r2SCAN + SOC + Boltzmann transport with a constant mean free path predicts that monoclinic Ta₂NiSe₇ (space group C2/m) (structure optimized with r2SCAN, axes chosen so that c > a > b) (remark: the same calculation in r2SCAN missed its lab check; without dispersion, so weakly bound layers or chains may lie too far apart; its Fermi surface is small, so slight doping could change this greatly; so anisotropic that a polycrystal's value can lie far from the mean) has a 295 K ordinary Hall coeff. (low field, avg. over directions, − for electrons, + for holes) of 32.5 ×10⁻¹⁰ m³/C.